Simulation summary

amorphous As2Se3, reaction As-Se + H2O → As-OH + H-Se of one molecule with one As-Se bond, at one 2.52 Å bond picked for a low transition state, with the attacked As bonded to 3 Se, and the leaving Se to 2 As at an angle of 87° to the bond, with the molecule beside it, before it reacts
functional: r²SCAN+rVV10
remark: a learned potential made the glass
As–Se distance for the scissile bond (attacked to departing atom): 2.44 Å
distance of the molecule's oxygen atom from the attacked arsenic atom: 4.51 Å
separation between the incoming molecule's O and the transferred H: 0.97 Å
interatomic distance between the departing Se and the migrating H: 3.79 Å